Calculated properties

PFeO3 in P4mm, no. 99, at 5 GPa by DFT-PBE → net magnetic moment 0.98 μB/atom
CuGaO2 in P3m1, at 2 GPa by r2SCAN+D4 → net magnetic moment 0.05 μB/atom
MnFePd6 in P4/mmm, no. 123, lattice fixed to that of MnFeNi6 by RPBE → net magnetic moment 1.04 μB/atom
HfTi2VO8 in Pm by DFT (LDA) → net magnetic moment 0.08 μB/atom
W2CoGa in Fm-3m, no. 225 by PW91 → net magnetic moment 0.29 μB/atom
sodium nickelate in P21/c, no. 14, (001) in-plane biaxial strain of +1% by DFT-PBEsol → net magnetic moment 0.25 μB/atom
Sb2V4O11 in C2/m, no. 12 by PBE+U → net magnetic moment 0.23 μB/atom
lithium nickelate in C2/m, no. 12, (100) in-plane biaxial strain of +4.5% by DFT-PBE → net magnetic moment 0.25 μB/atom
Ba2NiCdC6 in Fm-3m by DFT-PBE → net magnetic moment 0.00 μB/atom
TiNbCo4Al2 in P4/mmm by DFT-PBEsol → net magnetic moment 0.36 μB/atom
CrFePtPd in Pmm2, no. 25 by rSCAN → net magnetic moment 0.00 μB/atom
RuNiCo2 in P4/mmm, no. 123 by revPBE → net magnetic moment 0.95 μB/atom